First-principles data

AlGaO3 (R3c), +1.2% biaxial strain in the (0001) plane by LDA -> lattice strain Δd/d0 of the (0001) planes -0.766 %
Al3 Ge1 Pd3 Pt1 (R3), (0001)-plane biaxial strain: -0.8% by PBEsol -> lattice strain Δd/d0 of the (0001) planes 0.776 %
N4 Ti3 Zr1 (R-3m), (0001)-plane biaxial strain: -0.8% by PBEsol -> lattice strain Δd/d0 of the (0001) planes 0.617 %
VMoN2 (P63/mmc), -1.6% biaxial strain in the (0001) plane by PBE -> lattice strain Δd/d0 of the (0001) planes 0.664 %
N6 Nb1 Ta2 V3 (P-6), (0001)-plane biaxial strain: +1% by r2SCAN -> lattice strain Δd/d0 of the (0001) planes -0.444 %
Bi2 Te3 (R-3m), (0001)-plane biaxial strain: -1% by PBE+D3(BJ) -> lattice strain Δd/d0 of the (0001) planes 1.070 %
Ce2 O6 Zr1 (P-3m1), (0001)-plane biaxial strain: -0.8% by PBE -> lattice strain Δd/d0 of the (0001) planes 0.939 %
Sc2In2AlN5 (R3m), +1.2% biaxial strain in the (0001) plane by PBEsol -> lattice strain Δd/d0 of the (0001) planes -0.572 %
Ga1 O3 Sc1 (R3c), (0001)-plane biaxial strain: -1% by PBE -> lattice strain Δd/d0 of the (0001) planes 0.845 %
Ga2 N1 P1 (P3m1), (0001)-plane biaxial strain: +3% by PBEsol -> lattice strain Δd/d0 of the (0001) planes -1.578 %
NiAs-type TiAs, (0001)-plane biaxial strain: +0.8% by PBEsol -> lattice strain Δd/d0 of the (0001) planes -0.792 %
Li1 Mg7 (P-6m2), (0001)-plane biaxial strain: +1% by PBEsol -> lattice strain Δd/d0 of the (0001) planes -0.361 %
MnTiO3 (R3c), -1.5% biaxial strain in the (0001) plane by PBEsol -> lattice strain Δd/d0 of the (0001) planes 1.511 %
Al1 Ga1 In4 Sb6 (P3m1), (0001)-plane biaxial strain: -1.6% by PBE -> lattice strain Δd/d0 of the (0001) planes 0.916 %
SnSiC2 (R3m), +0.8% biaxial strain in the (0001) plane by PBEsol -> lattice strain Δd/d0 of the (0001) planes -0.258 %
Al1 Ga2 In1 Se4 (P3m1), (0001)-plane biaxial strain: -1% by PBE+D3(BJ) -> lattice strain Δd/d0 of the (0001) planes 0.573 %
C1 Hf5 N4 (R-3m), (0001)-plane biaxial strain: +1% by PBEsol -> lattice strain Δd/d0 of the (0001) planes -0.767 %
Ti2Nb2VN5 (R3m), +1% biaxial strain in the (0001) plane by LDA -> lattice strain Δd/d0 of the (0001) planes -0.924 %
CoNiCu2 (P3m1), -2.4% biaxial strain in the (0001) plane by PBEsol -> lattice strain Δd/d0 of the (0001) planes 1.528 %
Al1 Ga1 In1 P3 (P3m1), (0001)-plane biaxial strain: -1% by PBEsol -> lattice strain Δd/d0 of the (0001) planes 0.548 %
Mg1 O2 Zn1 (P3m1), (0001)-plane biaxial strain: -3.6% by PBEsol -> lattice strain Δd/d0 of the (0001) planes 2.695 %
Ba1 O6 Sr1 Zr2 (R3m), (0001)-plane biaxial strain: +2.25% by PBEsol -> lattice strain Δd/d0 of the (0001) planes -1.824 %
1T-TaSe2, (0001)-plane biaxial strain: -2.25% by PBE+D3(BJ) -> lattice strain Δd/d0 of the (0001) planes 1.274 %
Ge2 Sn1 (P3m1), (0001)-plane biaxial strain: -1.5% by PBE -> lattice strain Δd/d0 of the (0001) planes 0.756 %
δ-WN (P-6m2), -1% biaxial strain in the (0001) plane by LDA -> lattice strain Δd/d0 of the (0001) planes 0.694 %
PrTiO3 (R-3c), -2% biaxial strain in the (0001) plane by PBE -> lattice strain Δd/d0 of the (0001) planes 1.918 %
2H-SnS2 (P-3m1), -1.2% biaxial strain in the (0001) plane by PBE+D3(BJ) -> lattice strain Δd/d0 of the (0001) planes 1.036 %
Mo1 S1 Se1 (P6_3mc), (0001)-plane biaxial strain: +2.25% by PBE+D3(BJ) -> lattice strain Δd/d0 of the (0001) planes -0.810 %
Sn3Se4Te2 (P-3m1), +1% biaxial strain in the (0001) plane by PBE+D3(BJ) -> lattice strain Δd/d0 of the (0001) planes -1.532 %
2H-AlN, (0001)-plane biaxial strain: +1% by PBEsol -> lattice strain Δd/d0 of the (0001) planes -0.622 %
Bi1 In2 O6 Y1 (P-3m1), (0001)-plane biaxial strain: +1.5% by PBEsol -> lattice strain Δd/d0 of the (0001) planes -1.777 %
Hf1 S1 Se3 Sn1 (P3m1), (0001)-plane biaxial strain: -2% by r2SCAN+D3(BJ) -> lattice strain Δd/d0 of the (0001) planes 1.144 %